According to DFT (r2SCAN), Cd at the symmetric [1-210] tilt grain boundary with (10-12) boundary plane in hcp Ti (replacing titanium 1.4 Å from the grain-boundary plane, one solute atom for every 0.81 nm²) (remark: this method missed its lab check; the host has moments that may be an artifact) has a segregation energy relative to a substitutional site in bulk Ti (negative = favorable segregation) of -0.14 eV.